Simulation summary

| compound | symmetry | system | functional | density of states N(E) averaged over approximately E_F ± 0.4 eV [states/eV per atom] |
|---|---|---|---|---|
| SrMg2SnSi | I4mm | Ge_Sn, 1 in 5 | OFR2 | 0.322 |
| Cr23C6 | Fm-3m | S_C, 1 in 6 | TM | 0.892 |